Simulation summary

Calculations on the Ir₅Rh₄ (001) surface (space group Immm, #71) (d_slab = 22.8 Å) with HISS yield an electronic density of states near the Fermi level (within about 0.2 eV) of 0.795 states/eV per atom. With PBEsol+D3, we obtain for the Mg₃Zn₂In (110) surface (space group P4/mmm, #123) (d_slab = 6.9 Å) (remark: doubtful) an electronic density of states near the Fermi level (within about 0.2 eV) of 0.346 states/eV per atom. With LDA, we obtain for the VMo₃Ga₂C₂ (112̄0) surface (space group P3m1, #156) (d_slab = 6.0 Å) a vacuum work function of 4.33 eV. Calculations on a neutral missing Sn atom in Ba₂Ag₄SnGe₃ (space group P4̄m2, #115) (relative to the pure elements, supercell of 40 atoms) with r²SCAN (remark: doubtful) yield a defect formation enthalpy ΔHf of 1.08 eV. With r²SCAN, we obtain for the WMoSi₂C₄ (112̄0) surface (space group P3m1, #156) (d_slab = 4.6 Å) a VBM depth below vacuum of 4.89 eV. With r²SCAN+SOC, we obtain for a neutral Ga-on-Ir antisite (10-fold site) in Y₄Ir₄Ga (space group C2/m, #12) (27-atom supercell) an electronic density of states near the Fermi level (within about 0.4 eV) of 0.587 states/eV per atom. Calculations on a neutral missing Hf atom (3-fold site) in Hf₃SnN₂ (space group P6₃/mmc, #194) (36-atom supercell) with HSE12s yield an electronic density of states near the Fermi level (within about 0.4 eV) of 0.297 states/eV per atom. With optB86b-vdW, we obtain for Rh at the Si position in zircon (ZrSiO₄) (25% Rh substitution) a theoretical highest occupied to lowest unoccupied eigenvalue gap of 0.381 eV. With MACE-MPA-0 (machine-learned potential), we obtain for Al3PAsSb (space group C2221) a min. optical phonon freq. at Γ (imag. as negative) of 78.43 cm⁻¹. With PBEsol, we obtain for the SrCa₂Au₃ (110) surface (space group P4/mmm, #123) (d_slab = 10.3 Å) an E_surf of 0.66 J/m^2. Calculations on the TaMo₂CN₂ (112̄0) surface (space group P6̄m2, #187) (d_slab = 4.3 Å) with PBEsol yield a vacuum work function of 4.22 eV. Calculations on the Ta₂SnO₆ (010) surface (space group C2/m, #12) (d_slab = 3.8 Å) with PBEsol yield a VBM depth below vacuum of 5.70 eV.